{"compound": "TiN/HfO2 (1.8 nm)/SiO2 (0.7 nm) gate stack with 1 Al and 2 Zr in the cap plane, 3 vacancies in the oxygen plane and 4 vacancies in the contact plane", "method": "drift-diffusion with the PBEsol/HSE06 barrier", "V_th [V]": 0.310}
{"compound": "TiC/HfO2/SiO2 MOS structure (t_HfO2 = 1.8 nm, t_SiO2 = 0.7 nm) containing 3 oxygen-plane and 4 contact-plane vacancies plus 2 second-plane O", "method": "LDA", "V_th [V]": 0.455, "log₁₀ of the leakage current density through the gate stack [A/cm²]": -4.67, "number of channel carriers per unit area [10¹²/cm²]": 3.53, "effective work function [eV]": 4.66, "ideal work of separation [J m-2]": 9.83}